First-principles data

Ti3GeO8 in Amm2 / r²SCANh / heat of formation -2.95 eV atom⁻¹
BiRb3O3 in P2_13 / r²SCAN+rVV10 / heat of formation -1.52 eV atom⁻¹
ordered GeTe0.25S0.75 in P-1 / r²SCAN+rVV10 / heat of formation -0.18 eV atom⁻¹
9R Li in R-3m / r2SCAN / heat of formation 0.00 eV atom⁻¹
AuZn2F5 in Cmcm / r²SCAN0 / heat of formation -2.10 eV atom⁻¹
ordered Sr0.75Ca0.25O in I4/mmm / r2SCAN / heat of formation -3.02 eV atom⁻¹
Na2Zn3Al in R-3m / r2SCAN / heat of formation -0.03 eV atom⁻¹
Ta3K2Cl9 in C2/m / r2SCAN / heat of formation -1.75 eV atom⁻¹
Ni2Mn in Cmmm / r2SCAN / heat of formation -0.19 eV atom⁻¹
Cs2SbBr5 in I4mm / r²SCAN+rVV10 / heat of formation -1.41 eV atom⁻¹ [observed: Cs2SbBr5 (phase not stated): formation enthalpy -264.5 kcal/mol (298 K)]
Mn2Ga2Ge in C2/m / r2SCAN / heat of formation -0.09 eV atom⁻¹
Zn4Dy8Ba5O21 in I4/m / PBE0 / heat of formation -3.01 eV atom⁻¹
Zn4CuRh3 in I4/mmm / r2SCAN / heat of formation -0.41 eV atom⁻¹
ordered Mg0.5Hg0.5SiP2 in I-4 / r²SCANh / heat of formation -0.34 eV atom⁻¹
HfCuRbSe3 in Cmcm / HSE06 / heat of formation -1.28 eV atom⁻¹
GeTe2 in P2_1/c / rev-vdW-DF2 / heat of formation 0.02 eV atom⁻¹
InMnBr3 in Pnma / r²SCAN+U+rVV10 / heat of formation -1.05 eV atom⁻¹
YTeBr in Pmmn / r²SCAN+rVV10 / heat of formation -1.87 eV atom⁻¹
Al4Y2Ca2O11 in Cm / r2SCAN / heat of formation -3.42 eV atom⁻¹
Al3AgSb2Te2 in P-4m2 / r2SCAN / heat of formation -0.34 eV atom⁻¹
ZrY3O6 in R-3 / r²SCAN+rVV10 / heat of formation -3.73 eV atom⁻¹
Ga2Ca3O6 in I4/mmm / HSE06 / heat of formation -2.50 eV atom⁻¹
InRb in R-3m / r²SCAN+rVV10 / heat of formation -0.16 eV atom⁻¹
ErZn2 in Imma / r2SCAN / heat of formation -0.46 eV atom⁻¹
SmRu2Si2 in I4/mmm / r2SCAN / heat of formation -0.96 eV atom⁻¹
Sc3AsS2 in Immm / r2SCAN / heat of formation -1.95 eV atom⁻¹
PrSr2SbO6 in P2_1/c / r2SCAN / heat of formation -2.83 eV atom⁻¹
Hg2CdS3 in Cc / r2SCAN / heat of formation -0.41 eV atom⁻¹
HgPm4S2 in R-3m / r²SCAN+rVV10 / heat of formation -1.45 eV atom⁻¹
CoSr4SbO8 in Cmmm / r²SCAN+U+rVV10 / heat of formation -2.56 eV atom⁻¹
ordered Mg0.5Hg0.25Cd0.25Se in I-42m / r²SCAN+rVV10 / heat of formation -0.96 eV atom⁻¹
ordered Hf0.2Zr0.8N in R-3m / PBEsol / heat of formation -1.93 eV atom⁻¹